Simulation summary

Formula & Case & Theory & Remark & Energy relative to the polar Pca21 film [meV per formula unit] \\
\hline
magnesium-doped HfO$_{2}$ in the polar Pca2_1 phase, Mg on 6.25% of cation sites with compensating V_O on 3.12% of O sites & epitaxial constraint: polar phase (111), biaxial strain +2%, orientation of lowest energy for this phase, 1 SQS, Hf$_{30}$Mg$_{2}$O$_{62}$ & HSE06 on r2SCAN+rVV10 geometries & not checked against measurements & 0.7 \\